Compound & Symmetry & Functional & Result \\
\hline
YCoBC & P4/nmm, no. 129 & r2SCAN & net magnetic moment 0.0 μB/atom \\
LaSb2 & Cmce, no. 64 & r2SCAN+rVV10 & net magnetic moment 0.0 μB/atom \\
FeCoAs & P-62m, no. 189 & r2SCAN & largest atomic moment 2.81 μB; magnetisation 0.00 T; size of the spin polarisation at Fermi level 0.0 %; lead of parallel spins over the best other order -7 meV per magnetic atom \\
Rb2CuSbCl6 & Fm-3m, no. 225 & r2SCAN+rVV10 & mean electron effective mass 0.38 m_e \\
Sc2Hf2O7 & Amm2 & HSE06 & calculated least direct gap 5.15 eV \\
CuNbBr3Cl3 & R3, no. 146 & r2SCAN+D4 & formation energy -1.1 eV/atom \\
KTaTe3 & P63/mmc, no. 194 & r2SCAN+rVV10 & formation energy -0.6 eV/atom \\
Li2MgAs & F-43m, no. 216 & PBE & formation energy -0.4 eV/atom \\
Au2SnBr6 & Fddd, no. 70 & r2SCAN+rVV10 & formation energy -0.4 eV/atom \\
BSeBr & Pnma, no. 62 & r2SCAN & formation energy -0.3 eV/atom \\
PbPd(CO3)2 & P-1, no. 2 & B3LYP & calculated band gap 3.9 eV \\
PbLaO2Cl & Cmcm, no. 63 & r2SCAN & formation energy -2.6 eV/atom \\
InGaSe2 & Cm, no. 8 & rev-vdW-DF2 & density 5.63 g/cm³ \\
CsRbCu2Se2 & P21/m, no. 11 & HSE06 & calculated band gap 2.6 eV \\
Cs2LiBiO4 & Cmc21, no. 36 & r2SCAN & volume 21 Å³/atom \\
KCu3Te2 & C2/m, no. 12 & r2SCAN & electronic permittivity 7.99; lowest optical vibration at Γ 18 cm⁻¹; highest vibration at Γ, with the longitudinal shift 214 cm⁻¹ \\